Relaxed structures from a DFT study of the reaction O-H* + HfCp(NMe2)3 → O-Hf(C5H5)(NMe2)2* + HNMe2 (first ligand exchange) on hydroxylated monoclinic ZrO2(-111), with 4.5 bridging OH per nm²

They can include metastable forms, forms that only their symmetry keeps from distorting, and reference structures, such as a clean host or a free molecule. Many lattices were held, and may come from another functional. Learned potentials proposed many of the starting structures, and made any amorphous part.

A slab (11 C, 35 H, 1 Hf, 3 N, 78 O and 36 Zr atoms), relaxed in r2SCAN+rVV10 with the first 45 atoms held:
164
Lattice="11.9703 0 0 -4.9808 11.1149 0 0 0 30" pbc="T T F"
H 0.136 2.003 6.001
H 6.455 5.707 6.001
H 0.808 9.414 6
H 7.439 2.71 6.131
H 1.79 6.416 6.131
H -3.862 10.115 6.135
O -0.314 2.757 6.399
O 6.005 6.461 6.4
O 0.357 10.167 6.4
O 7.946 3.331 6.665
O 2.297 7.037 6.664
O -3.355 10.739 6.665
O 10.665 0.424 7.316
O 5.014 4.129 7.315
O -0.636 7.834 7.316
O 4.15 0.677 7.63
O 8.146 0.699 7.563
Zr 9.684 2.355 7.648
O -1.501 4.382 7.631
O 2.496 4.404 7.561
Zr 4.033 6.059 7.648
O -3.154 8.109 7.562
O 4.819 8.087 7.63
Zr -1.617 9.764 7.648
Zr 3.741 2.632 8.046
Zr -1.91 6.337 8.046
Zr 4.411 10.042 8.046
Zr 6.226 0.108 8.101
Zr 0.575 3.813 8.1
Zr 6.894 7.518 8.101
O 1.75 2.014 8.175
O 8.07 5.719 8.178
O 2.42 9.424 8.178
Zr 0.501 0.4 8.405
Zr 6.821 4.106 8.405
Zr 1.17 7.811 8.405
O 5.89 2.14 8.743
O 0.24 5.845 8.743
O 6.559 9.55 8.743
O -0.659 2.231 9.026
O 5.661 5.936 9.027
O 0.01 9.641 9.027
O 8.57 3.07 9.241
O 2.919 6.775 9.241
O -2.731 10.48 9.24
O 3.798 3.01 9.988
O -1.85 6.721 9.989
O 4.47 10.427 9.988
O 6.682 0.199 10.321
O 1.035 3.901 10.317
O 7.356 7.604 10.316
O 0.243 0.313 10.549
O 6.563 4.02 10.547
O 0.909 7.726 10.55
Zr 5.562 2.032 10.844
Zr -0.085 5.737 10.846
Zr 6.23 9.443 10.843
O 4.246 0.463 11.027
O -1.407 4.171 11.005
O 4.919 7.873 11.013
Zr -0.286 2.341 11.166
Zr 6.038 6.046 11.171
Zr 0.387 9.758 11.196
Zr 8.618 3.556 11.262
Zr 2.968 7.262 11.258
Zr -2.676 10.961 11.274
O 9.741 1.728 11.418
O 4.092 5.433 11.416
O -1.558 9.133 11.435
Zr 8.427 0.161 11.584
Zr 2.775 3.867 11.583
Zr -2.873 7.56 11.581
O 1.782 1.87 11.879
O 8.098 5.581 11.887
O 2.451 9.288 11.869
O 7.303 1.993 12.115
O 1.654 5.7 12.109
O -3.999 9.398 12.108
O 4.543 2.894 12.435
O -1.113 6.582 12.449
O 5.208 10.29 12.441
O -0.229 2.844 13.187
O 6.098 6.531 13.202
O 0.449 10.249 13.23
O 8.995 3.66 13.396
O 3.35 7.363 13.393
O -2.313 11.055 13.441
O 8.105 0.046 13.69
O 2.44 3.757 13.684
O -3.19 7.462 13.694
Zr 1.526 1.777 14.002
Zr 7.845 5.478 14.026
Zr 2.208 9.185 14.005
O 6.59 3.874 14.248
O 0.929 7.578 14.232
O 0.26 0.179 14.252
Zr 7.771 2.081 14.329
Zr 2.109 5.788 14.324
Zr -3.537 9.487 14.295
Zr 4.6 3.262 14.374
Zr -1.054 6.979 14.389
Zr 5.268 10.668 14.387
O 9.84 1.521 14.798
Zr -1.35 3.547 14.782
O 4.181 5.216 14.798
Zr 4.971 7.248 14.788
O 6.507 8.886 14.835
O 5.85 1.492 14.883
O 0.184 5.202 14.873
O -1.488 8.963 14.868
Zr -0.642 10.975 14.908
O 3.318 1.754 15.062
O -2.328 5.469 15.11
O 3.999 9.168 15.128
O 1.126 9.889 15.723
O 0.404 2.563 15.753
O 6.699 6.242 15.771
O 8.649 3.141 16.034
O 2.99 6.847 16.028
O -2.906 10.54 16.151
H 1.452 0.146 16.342
H 0.909 3.213 16.257
H 1.638 10.429 16.333
H 8.196 3.892 16.439
H 7.209 6.784 16.382
H 2.539 7.612 16.407
H -3.003 7.823 16.634
H -0.364 8.28 16.972
H 11.113 0.187 17.068
H 4.534 2.483 17.224
H 6.418 0.864 17.379
H 6.784 9.674 17.377
H 2.878 1.912 17.452
N 4.359 0.384 17.577
C -2.5 7.969 17.578
C -1.111 8.18 17.75
C 3.909 1.77 17.79
C 6.57 10.639 17.846
C 5.737 0.33 18.066
H 0.048 2.086 18.206
H 1.096 10.414 18.197
N 0.767 0.117 18.428
Hf -2.319 10.354 18.409
H 5.777 10.489 18.598
H 3.975 2.046 18.853
C -3.12 8.022 18.851
H 5.847 0.841 19.031
C 0.435 1.416 18.989
H 7.794 7.906 19.058
C -0.872 8.33 19.136
H 1.312 1.878 19.447
H 0.089 8.52 19.596
H -0.349 1.342 19.761
C -2.104 8.239 19.814
N -2.068 11.1 20.342
H 0.032 10.851 20.355
H -2.254 8.348 20.879
H -4.103 11.03 20.893
C -0.799 11.037 21.035
C 1.863 0.026 21.342
H 4.403 0.856 21.579
H -0.789 10.225 21.787
H 1.878 0.967 21.918
H -2.993 10.325 22.078

A slab (9 C, 28 H, 1 Hf, 2 N, 78 O and 36 Zr atoms), relaxed in r2SCAN+rVV10 with the first 45 atoms held:
154
Lattice="11.9703 0 0 -4.9808 11.1149 0 0 0 30" pbc="T T F"
H 0.136 2.003 6.001
H 6.455 5.707 6.001
H 0.808 9.414 6
H 7.439 2.711 6.131
H 1.79 6.416 6.131
H -3.862 10.115 6.135
O -0.314 2.757 6.399
O 6.005 6.461 6.4
O 0.357 10.167 6.4
O 7.946 3.331 6.665
O 2.297 7.037 6.664
O -3.355 10.739 6.665
O 10.665 0.424 7.316
O 5.014 4.129 7.315
O -0.636 7.834 7.316
O 4.149 0.677 7.63
O 8.146 0.699 7.563
Zr 9.684 2.355 7.648
O -1.501 4.382 7.631
O 2.496 4.404 7.561
Zr 4.033 6.059 7.648
O -3.155 8.109 7.562
O 4.819 8.087 7.63
Zr -1.617 9.764 7.648
Zr 3.741 2.632 8.046
Zr -1.91 6.337 8.046
Zr 4.411 10.042 8.046
Zr 6.226 0.108 8.101
Zr 0.575 3.813 8.1
Zr 6.894 7.518 8.101
O 1.751 2.014 8.175
O 8.07 5.719 8.178
O 2.42 9.424 8.178
Zr 0.501 0.4 8.405
Zr 6.821 4.106 8.405
Zr 1.17 7.811 8.405
O 5.89 2.14 8.743
O 0.24 5.845 8.743
O 6.559 9.55 8.743
O -0.659 2.231 9.026
O 5.661 5.936 9.027
O 0.01 9.641 9.027
O 8.57 3.07 9.241
O 2.919 6.775 9.241
O -2.731 10.48 9.241
O 3.785 2.979 9.998
O -1.846 6.715 9.991
O 4.458 10.422 9.98
O 6.669 0.201 10.316
O 1.038 3.882 10.337
O 7.348 7.588 10.304
O 0.25 0.32 10.541
O 6.565 4.02 10.545
O 0.913 7.723 10.547
Zr 5.555 2.028 10.843
Zr 6.228 9.441 10.84
Zr -0.089 5.739 10.86
O -1.396 4.173 11.037
O 4.921 7.877 11.049
O 4.248 0.456 11.094
Zr -0.283 2.327 11.174
Zr 6.04 6.037 11.168
Zr 0.398 9.746 11.18
Zr 8.619 3.566 11.259
Zr 2.971 7.255 11.252
Zr -2.684 10.93 11.295
O 9.727 1.75 11.389
O 4.074 5.421 11.391
O -1.55 9.13 11.43
Zr 8.425 0.176 11.572
Zr 2.772 3.851 11.602
Zr -2.871 7.565 11.574
O 1.785 1.817 11.943
O 8.11 5.592 11.892
O 2.459 9.288 11.864
O 7.296 2.004 12.118
O 1.653 5.698 12.117
O -4.009 9.387 12.064
O 4.565 2.918 12.44
O 5.229 10.403 12.399
O -1.083 6.618 12.461
O -0.247 2.751 13.209
O 6.067 6.416 13.188
O 0.435 10.165 13.229
O 8.976 3.666 13.397
O 3.327 7.357 13.39
O -2.379 10.946 13.572
O 8.085 0.041 13.673
O 2.419 3.735 13.693
O -3.133 7.481 13.683
Zr 7.818 5.492 14.037
Zr 2.205 9.17 14.01
Zr 1.485 1.726 14.065
Zr 7.791 2.092 14.324
Zr 2.103 5.775 14.309
O 0.919 7.584 14.301
Zr 4.598 3.264 14.377
O 6.601 3.882 14.354
Zr -1.062 7 14.425
O 6.311 8.817 14.416
Zr -3.674 9.382 14.408
Zr 5.217 10.654 14.36
O 0.255 0.122 14.558
O 9.812 1.526 14.776
Zr -1.364 3.551 14.787
O 0.16 5.194 14.799
O 4.167 5.198 14.793
Zr 4.949 7.239 14.775
O 5.855 1.49 14.87
Zr -0.574 11.006 14.856
O 3.329 1.741 15.04
O -2.325 5.479 15.105
O -1.479 9.007 15.219
O 3.961 9.188 15.165
O 6.749 6.416 15.738
O 1.207 9.987 15.735
O 0.377 2.623 15.773
O 8.693 3.151 16.046
O 2.988 6.827 16.019
H 7.266 7.158 16.126
H 1.757 10.592 16.243
H 0.884 3.247 16.305
O -3.755 8.774 16.33
H 8.231 3.905 16.434
H 2.548 7.598 16.395
H -0.193 6.358 16.567
H 1.876 0.789 17.023
N -1.167 11.007 17.215
H 3.188 1.925 17.358
C -0.589 6.926 17.402
Hf -2.155 9.002 17.423
C 2.81 0.918 17.577
H 6.873 9.948 17.615
H 5.437 1.138 17.808
H -2.527 5.901 17.821
H 1.066 8.345 17.828
H 0.747 10.509 18.008
C 4.974 0.175 18.076
C -1.769 6.61 18.127
C 0.132 7.896 18.131
H 2.571 0.858 18.643
C 7.191 10.228 18.619
H 0.139 0.212 18.711
N -3.438 9.737 18.892
H 4.667 0.25 19.13
C -1.759 7.377 19.313
C -0.586 8.173 19.31
H 6.47 9.811 19.342
H -2.526 7.374 20.072
H -0.286 8.874 20.077
C -3.151 10.016 20.285
H -3.272 11.089 20.516
H -2.134 9.743 20.566
H -3.847 9.48 20.955

A slab (9 C, 28 H, 1 Hf, 2 N, 78 O and 36 Zr atoms), relaxed in r2SCAN+rVV10 with the first 45 atoms held:
154
Lattice="11.9703 0 0 -4.9808 11.1149 0 0 0 30" pbc="T T F"
H 0.136 2.003 6.001
H 6.455 5.707 6.001
H 0.808 9.414 6
H 7.439 2.711 6.131
H 1.79 6.416 6.131
H -3.862 10.115 6.135
O -0.314 2.757 6.399
O 6.005 6.461 6.4
O 0.357 10.167 6.4
O 7.946 3.331 6.665
O 2.297 7.037 6.664
O -3.355 10.739 6.665
O 10.665 0.424 7.316
O 5.014 4.129 7.315
O -0.636 7.834 7.316
O 4.149 0.677 7.63
O 8.146 0.699 7.563
Zr 9.684 2.355 7.648
O -1.501 4.382 7.631
O 2.496 4.404 7.561
Zr 4.033 6.059 7.648
O -3.155 8.109 7.562
O 4.819 8.087 7.63
Zr -1.617 9.764 7.648
Zr 3.741 2.632 8.046
Zr -1.91 6.337 8.046
Zr 4.411 10.042 8.046
Zr 6.226 0.108 8.101
Zr 0.575 3.813 8.1
Zr 6.894 7.518 8.101
O 1.751 2.014 8.175
O 8.07 5.719 8.178
O 2.42 9.424 8.178
Zr 0.501 0.4 8.405
Zr 6.821 4.106 8.405
Zr 1.17 7.811 8.405
O 5.89 2.14 8.743
O 0.24 5.845 8.743
O 6.559 9.55 8.743
O -0.659 2.231 9.026
O 5.661 5.936 9.027
O 0.01 9.641 9.027
O 8.57 3.07 9.241
O 2.919 6.775 9.241
O -2.731 10.48 9.241
O 3.797 3.005 9.997
O -1.842 6.748 9.975
O 4.471 10.432 9.989
O 6.679 0.2 10.323
O 1.035 3.9 10.318
O 7.357 7.616 10.317
O 0.248 0.323 10.545
O 0.907 7.726 10.544
O 6.557 4.013 10.552
Zr -0.089 5.739 10.84
Zr 6.233 9.446 10.842
Zr 5.556 2.035 10.855
O 4.247 0.46 11.027
O -1.411 4.162 10.974
O 4.929 7.875 10.995
Zr -0.29 2.346 11.165
Zr 6.036 6.052 11.195
Zr 0.393 9.743 11.191
Zr 8.617 3.555 11.253
Zr 2.979 7.274 11.257
Zr -2.679 10.972 11.259
O 9.741 1.725 11.433
O 4.096 5.43 11.426
O -1.551 9.139 11.455
Zr 8.417 0.15 11.591
Zr 2.777 3.871 11.589
Zr -2.882 7.568 11.567
O 1.776 1.883 11.898
O 8.097 5.586 11.854
O 2.454 9.293 11.863
O 7.296 1.983 12.126
O 1.668 5.702 12.087
O -3.996 9.423 12.115
O -1.199 6.503 12.41
O 5.206 10.285 12.444
O 4.54 2.885 12.478
O -0.215 2.886 13.189
O 6.094 6.485 13.232
O 0.473 10.289 13.234
O 8.976 3.665 13.382
O 3.446 7.42 13.365
O -2.291 11.092 13.409
O 8.104 0.023 13.704
O 2.468 3.806 13.701
O -3.193 7.481 13.686
O 0.832 7.625 13.817
Zr 1.524 1.828 14.025
Zr 7.845 5.477 13.993
Zr 2.216 9.102 14.019
O 0.276 0.214 14.243
Zr 7.747 2.075 14.314
O 6.56 3.857 14.261
Zr 2.068 5.891 14.284
Zr -1.073 6.993 14.328
Zr -3.546 9.507 14.325
Zr 4.57 3.324 14.416
Zr 5.281 10.709 14.37
O 9.843 1.551 14.764
Zr -1.367 3.575 14.771
O 0.195 5.278 14.841
O -1.444 8.952 14.827
Zr -0.708 10.96 14.758
Zr 4.978 7.254 14.932
O 6.508 8.932 14.854
O 5.854 1.447 14.955
O 4.092 5.293 14.983
O 3.325 1.796 15.116
O -2.321 5.471 15.097
O 4.018 9.287 15.276
O 6.806 6.218 15.7
O 2.534 7.395 15.701
O 0.382 2.62 15.759
O 1.299 9.924 15.868
O 8.641 3.15 16.011
O -2.685 10.565 16.035
H 1.582 10.852 15.956
H 0.888 3.252 16.284
H 1.832 0.203 16.423
H 8.176 3.894 16.412
H 7.297 6.707 16.366
H 0.266 7.489 16.634
H 8.914 0.86 16.849
Hf 2.923 8.789 17.179
N 4.72 7.387 17.296
H 6.515 8.513 17.44
H 3.317 5.804 17.466
H 0.518 5.98 17.538
C 8.659 0.165 17.64
C 0.404 7.074 17.638
H 5.016 5.316 17.674
C 4.278 6.106 17.88
H 6.493 0.566 17.989
C 5.971 7.733 17.979
H 6.62 6.849 18.07
H 5.629 10.324 18.08
H -0.525 7.257 18.204
C 7.395 0.033 18.259
N 1.534 7.705 18.284
C 4.575 10.418 18.298
H 4.173 6.193 18.972
H 5.807 8.076 19.008
C 3.866 9.756 19.336
C 2.535 10.222 19.313
C 1.535 7.326 19.679
H 1.552 6.228 19.786
H 4.282 9.055 20.046
H 1.736 9.91 19.967
H 0.633 7.679 20.21
H 2.41 7.709 20.205

A slab (9 C, 28 H, 1 Hf, 2 N, 78 O and 36 Zr atoms), relaxed in r2SCAN+rVV10 with the first 45 atoms held:
154
Lattice="11.9703 0 0 -4.9808 11.1149 0 0 0 30" pbc="T T F"
H 0.136 2.003 6.001
H 6.455 5.707 6.001
H 0.808 9.414 6
H 7.439 2.71 6.131
H 1.79 6.416 6.131
H -3.862 10.115 6.135
O -0.314 2.757 6.399
O 6.005 6.461 6.4
O 0.357 10.167 6.4
O 7.946 3.331 6.665
O 2.297 7.037 6.664
O -3.355 10.739 6.665
O 10.665 0.424 7.316
O 5.014 4.129 7.315
O -0.636 7.834 7.316
O 4.15 0.677 7.63
O 8.146 0.699 7.563
Zr 9.684 2.355 7.648
O -1.501 4.382 7.631
O 2.496 4.404 7.561
Zr 4.033 6.059 7.648
O -3.154 8.109 7.562
O 4.819 8.087 7.63
Zr -1.617 9.764 7.648
Zr 3.741 2.632 8.046
Zr -1.91 6.337 8.046
Zr 4.411 10.042 8.046
Zr 6.226 0.108 8.101
Zr 0.575 3.813 8.1
Zr 6.894 7.518 8.101
O 1.75 2.014 8.175
O 8.07 5.719 8.178
O 2.42 9.424 8.178
Zr 0.501 0.4 8.405
Zr 6.821 4.106 8.405
Zr 1.17 7.811 8.405
O 5.89 2.14 8.743
O 0.24 5.845 8.743
O 6.559 9.55 8.743
O -0.659 2.231 9.026
O 5.661 5.936 9.027
O 0.01 9.641 9.027
O 8.57 3.07 9.241
O 2.919 6.775 9.241
O -2.731 10.48 9.24
O 3.784 2.977 10
O -1.847 6.715 9.99
O 4.457 10.42 9.98
O 6.669 0.2 10.318
O 1.038 3.881 10.336
O 7.346 7.588 10.304
O 0.25 0.32 10.54
O 6.565 4.019 10.545
O 0.913 7.722 10.547
Zr 5.555 2.029 10.845
Zr 6.227 9.44 10.839
Zr -0.088 5.738 10.861
O -1.397 4.175 11.036
O 4.249 0.456 11.1
O 4.921 7.876 11.055
Zr -0.282 2.327 11.172
Zr 6.04 6.036 11.168
Zr 0.398 9.744 11.179
Zr 8.618 3.565 11.26
Zr 2.97 7.25 11.254
Zr -2.686 10.931 11.296
O 9.727 1.751 11.389
O 4.074 5.419 11.387
O -1.551 9.132 11.429
Zr 8.426 0.176 11.574
Zr 2.772 3.85 11.606
Zr -2.872 7.566 11.572
O 1.786 1.817 11.944
O 8.11 5.591 11.893
O 2.46 9.286 11.866
O 7.297 2.002 12.121
O 1.653 5.693 12.121
O -4.011 9.389 12.063
O 4.569 2.922 12.444
O 5.238 10.412 12.398
O -1.084 6.625 12.456
O -0.239 2.758 13.2
O 6.064 6.41 13.188
O 0.431 10.153 13.231
O 8.978 3.663 13.399
O 3.319 7.348 13.393
O -2.397 10.948 13.571
O 8.087 0.037 13.673
O 2.417 3.726 13.699
O -3.135 7.482 13.68
Zr 7.815 5.493 14.039
Zr 2.202 9.162 14.01
Zr 1.488 1.735 14.069
Zr 7.799 2.089 14.332
Zr 2.098 5.763 14.326
O 0.919 7.576 14.324
Zr 4.602 3.259 14.383
O 6.606 3.878 14.368
Zr -1.067 6.997 14.42
O 6.309 8.814 14.404
Zr -3.677 9.381 14.412
Zr 5.215 10.646 14.36
O 0.259 0.122 14.629
O 0.141 5.18 14.748
O 9.817 1.515 14.791
Zr -1.357 3.568 14.776
O 4.168 5.193 14.789
Zr 4.945 7.232 14.775
O 5.864 1.483 14.873
Zr -0.569 11.001 14.856
O 3.339 1.728 15.031
O -2.335 5.491 15.109
O -1.484 9.009 15.221
O 3.96 9.184 15.164
O 6.745 6.419 15.738
O 1.21 9.983 15.735
O 0.341 2.619 15.781
O 2.998 6.823 16.021
O 8.709 3.152 16.051
H 7.263 7.161 16.126
H 1.759 10.596 16.235
H 0.057 1.858 16.305
O -3.76 8.773 16.334
H 8.248 3.908 16.436
H 2.558 7.596 16.395
H -0.207 6.331 16.566
H 1.917 0.783 17.022
N -1.14 10.997 17.214
H 3.223 1.923 17.348
C -0.607 6.908 17.395
Hf -2.151 8.999 17.416
C 2.85 0.918 17.576
H 6.939 10.086 17.565
H 5.469 1.114 17.822
H -2.552 5.896 17.804
H 1.055 8.317 17.829
H 0.768 10.48 18.008
C 5 0.151 18.082
C -1.791 6.599 18.115
C 0.117 7.874 18.127
H 2.609 0.864 18.642
C 7.232 10.308 18.593
H 0.21 0.288 18.745
N -3.425 9.761 18.887
H 4.689 0.219 19.135
C -1.784 7.368 19.298
C -0.606 8.158 19.302
H 6.471 9.881 19.268
H -2.557 7.37 20.051
H -0.308 8.861 20.067
C -3.165 10.006 20.292
H -3.225 11.081 20.535
H -2.178 9.664 20.601
H -3.914 9.507 20.932

A slab (9 C, 28 H, 1 Hf, 2 N, 78 O and 36 Zr atoms), relaxed in r2SCAN+rVV10 with the first 45 atoms held:
154
Lattice="11.9703 0 0 -4.9808 11.1149 0 0 0 30" pbc="T T F"
H 0.136 2.003 6.001
H 6.455 5.707 6.001
H 0.808 9.414 6
H 7.439 2.71 6.131
H 1.79 6.416 6.131
H -3.862 10.115 6.135
O -0.314 2.757 6.399
O 6.005 6.461 6.4
O 0.357 10.167 6.4
O 7.946 3.331 6.665
O 2.297 7.037 6.664
O -3.355 10.739 6.665
O 10.665 0.424 7.316
O 5.014 4.129 7.315
O -0.636 7.834 7.316
O 4.15 0.677 7.63
O 8.146 0.699 7.563
Zr 9.684 2.355 7.648
O -1.501 4.382 7.631
O 2.496 4.404 7.561
Zr 4.033 6.059 7.648
O -3.154 8.109 7.562
O 4.819 8.087 7.63
Zr -1.617 9.764 7.648
Zr 3.741 2.632 8.046
Zr -1.91 6.337 8.046
Zr 4.411 10.042 8.046
Zr 6.226 0.108 8.101
Zr 0.575 3.813 8.1
Zr 6.894 7.518 8.101
O 1.75 2.014 8.175
O 8.07 5.719 8.178
O 2.42 9.424 8.178
Zr 0.501 0.4 8.405
Zr 6.821 4.106 8.405
Zr 1.17 7.811 8.405
O 5.89 2.14 8.743
O 0.24 5.845 8.743
O 6.559 9.55 8.743
O -0.659 2.231 9.026
O 5.661 5.936 9.027
O 0.01 9.641 9.027
O 8.57 3.07 9.241
O 2.919 6.775 9.241
O -2.731 10.48 9.24
O 3.785 2.978 9.998
O -1.846 6.715 9.991
O 4.458 10.422 9.98
O 6.669 0.201 10.317
O 1.037 3.881 10.337
O 7.348 7.588 10.304
O 0.249 0.319 10.541
O 6.564 4.019 10.546
O 0.913 7.723 10.547
Zr 5.555 2.028 10.843
Zr 6.228 9.441 10.841
Zr -0.089 5.739 10.86
O -1.396 4.173 11.037
O 4.921 7.876 11.049
O 4.248 0.456 11.094
Zr -0.284 2.327 11.174
Zr 6.04 6.037 11.168
Zr 0.398 9.745 11.18
Zr 8.618 3.565 11.26
Zr 2.971 7.255 11.252
Zr -2.684 10.93 11.295
O 9.727 1.749 11.388
O 4.074 5.421 11.39
O -1.55 9.13 11.43
Zr 8.425 0.175 11.573
Zr 2.772 3.851 11.602
Zr -2.871 7.565 11.573
O 1.785 1.817 11.942
O 8.111 5.591 11.891
O 2.459 9.288 11.865
O 7.296 2.003 12.119
O 1.653 5.698 12.116
O -4.009 9.387 12.064
O 4.565 2.919 12.439
O 5.23 10.404 12.4
O -1.083 6.618 12.461
O -0.249 2.749 13.209
O 6.067 6.416 13.187
O 0.435 10.166 13.229
O 8.976 3.665 13.397
O 3.327 7.356 13.39
O -2.38 10.947 13.57
O 8.085 0.041 13.673
O 2.417 3.735 13.692
O -3.134 7.48 13.682
Zr 7.819 5.492 14.037
Zr 2.204 9.17 14.011
Zr 1.483 1.726 14.064
Zr 7.791 2.092 14.326
Zr 2.102 5.775 14.308
O 0.918 7.585 14.299
Zr 4.598 3.264 14.377
O 6.601 3.882 14.354
Zr -1.063 7 14.424
O 6.31 8.816 14.415
Zr -3.674 9.382 14.406
Zr 5.217 10.653 14.361
O 0.255 0.122 14.559
O 9.812 1.526 14.779
Zr -1.365 3.551 14.789
O 0.159 5.194 14.798
O 4.166 5.197 14.793
Zr 4.948 7.238 14.775
O 5.855 1.49 14.87
Zr -0.576 11.007 14.854
O 3.329 1.741 15.035
O -2.326 5.479 15.104
O -1.481 9.008 15.216
O 3.96 9.188 15.166
O 6.748 6.416 15.736
O 1.203 9.987 15.737
O 0.377 2.624 15.772
O 8.691 3.153 16.047
O 2.985 6.825 16.018
H 7.265 7.158 16.124
H 1.754 10.594 16.243
H 0.884 3.248 16.305
O -3.756 8.769 16.327
H 8.229 3.908 16.433
H 2.545 7.595 16.396
H -0.157 6.388 16.563
H 1.845 0.767 17.003
N -1.186 11.013 17.209
H 3.141 1.923 17.335
C -0.568 6.946 17.399
Hf -2.158 9.004 17.421
C 2.776 0.913 17.559
H 6.869 9.939 17.607
H 5.397 1.17 17.805
H -2.494 5.892 17.798
H 1.064 8.385 17.843
H 0.734 10.546 18.007
C 4.948 0.201 18.074
C -1.748 6.61 18.113
C 0.134 7.922 18.137
H 2.533 0.858 18.625
C 7.178 10.209 18.616
H 0.114 0.191 18.724
N -3.448 9.729 18.891
H 4.637 0.272 19.126
C -1.758 7.371 19.302
C -0.596 8.183 19.313
H 6.458 9.774 19.329
H -2.53 7.353 20.056
H -0.31 8.882 20.086
C -3.168 10.006 20.286
H -3.301 11.076 20.519
H -2.15 9.742 20.569
H -3.86 9.46 20.951
